Task: estimate the PBEsol result for H diffusion along the Σ9 (114)[1-10] symmetric tilt grain boundary in bcc Mo (remark: the same calculation in r2SCAN missed its lab check).
Answer: H interstitial migration barrier along [1-10] 0.31 eV and H interstitial migration barrier along [22-1] 1.05 eV